Simulation summary

[r2SCAN+rVV10] densified SiO2 glass, one Ne atom, solute at rest in its lowest-energy site in one amorphous cell, centred 2.8 Å from the nearest atom of the solute-free host, minimum solute–host separation r(Ne–O) = 2.83 Å (remark: the glass is a bond-switching model): net charge on the Ne atom by Bader partitioning = -0.02 e, max. glass-atom displacement = 0.04 Å, strain energy of the glass network = 0.00 eV